Q: What does r2SCAN meta-GGA give for K2BiAsSnS6 [P3]?
A: The computed bandgap is 1.5 eV.

Task: estimate the r2SCAN meta-GGA result for CsSrFeO3 [Cmce].
Answer: maximum site-projected spin moment 3.860 Bohr magnetons

Q: What does DFT (PBEsol) give for Mg3CdO4 [Cm] (at 6 GPa)?
A: The longest Cd–neighbour distance in the first coordination sphere is 2.245 Å and the ΔV/V is -4.265 %.

Task: estimate the PET-MAD-S 1.6 (machine-learned potential) result for ordered Si0.5Ge0.25Sn0.25 [Pmm2] ((001) in-plane biaxial strain of +3%, no out-of-plane cell relaxation) (remark: without LO-TO splitting).
Answer: highest phonon wavenumber at q = 0 (without LO–TO splitting) 413 cm-1

Q: What does LDA (VWN) give for Ti3TaNb4Ru8 [P4mm] (at 16 GPa)?
A: The near-Fermi-level density of states (DOS, window half-width ≈ 0.4 eV) is 0.741 states/eV per atom.

Task: estimate the DFT (PBEsol) result for ordered AlP0.5As0.5 [R3m] ((11-20) plane strained biaxially by +2.25%).
Answer: lattice strain perpendicular to the (11-20) planes -1.312 %

Q: What does optB88-vdW give for RbPbI2Br [Pmmm] (under 6 GPa)?
A: The mean atomic volume is 36 Å3/atom.

Task: estimate the DFT (PBE) result for CdPbSSe [P3m1].
Answer: hole eff. mass (directional harmonic avg.) 0.870 m_e

Q: What does PBE+D3(BJ) give for BiSbSe2Te [R3m] ((0001) plane strained biaxially by -0.75%)?
A: The energy difference ΔE with respect to the unstrained lattice is 0.802 meV per atom and the average in-plane stress (σxx + σyy)/2 (tensile > 0) is -0.595 GPa.

Q: What does DFT (PBE) give for ordered Sc0.875In0.125N [P2/m] (ε_[001] = -3.6%, uniaxial)?
A: The mean atomic volume is 11 Å3/atom.

Q: What does DFT (PBEsol) give for Zn3InScO6 (zinc indium scandium oxide) [R3m] (fixed Zn3InGaO6 cell)?
A: The computed bandgap is 0.9 eV.

Q: What does DFT (PBE) give for Ti2Ni2GeSi3 [Pm] (ε_[100] = -1%, uniaxial)?
A: The mean atomic volume is 14 Å3/atom.